Simulation summary

HSE06 hybrid DFT gives La₂YMg (Pmmm) a theoretical energy gap of 0.00 eV.